Formula; Space group; Case; Theory; Remark; Result; measured
LiNiVO4; Imma; -; Boltzmann equation in r²SCAN+U; without scattering by spins; "ratio of maximum to minimum directional lattice thermal conductivity at 300 K from the Boltzmann transport equation with r2SCAN+U 1.45; lattice thermal conductivity along the least conductive direction at 300 K (BTE, r2SCAN+U) 7.22 W/(m·K); average lattice thermal conductivity at 300 K (r2SCAN+U) 8.87 W/(m·K)"; -
KCuS; No. 62; -; r2SCAN meta-GGA; -; magnetic moment 0.00 μB per atom; -
Ca9Mg4Ni; No. 194; -; r2SCAN meta-GGA; -; bulk modulus B 25 GPa; -
CaBi2O6; No. 162; -; PBEsol, with HSE06's band energies; -; "relative contribution of acoustic phonons to the resistivity for conduction electrons, to the nearest 5 per cent 0.00 %; momentum relaxation time τ_m of electrons 27 fs; μ_e (best axis, full e–ph matrix elements) 140 cm²/Vs; abs(S) at n_e = 10¹⁸ cm⁻³ (same model) 320 μV/K; conduction-band density-of-states mass from the HSE06 band structure 0.38 mₑ; basal-plane electron mobility (tetragonal, trigonal or hexagonal crystal) 140 cm²/Vs"; -
Li3ScO3; R-3; -; r2SCAN meta-GGA; -; "shear modulus 78 GPa; Young's modulus E 189 GPa"; -
Sr3(BO3)P; No. 194; (0001) slab; r2SCAN meta-GGA; may be polar; surface energy σ 0.93 J/m²; -
RaSc2F8; C2/m; -; r2SCAN meta-GGA; -; κ_L along the highest-κ direction at 300 K (r2SCAN, BTE) 2.99 W/(m·K); -
RbAlSi3O8; No. 2; -; r2SCAN meta-GGA; -; "density ρ 2.87 g cm⁻³; signed distance to the hull of all other phases (positive above) -10 meV per atom; atomisation energy per atom 6.21 eV/atom"; RbAlSi3O8 (Rb-feldspar, C2/m): density = 2.93 g/cm³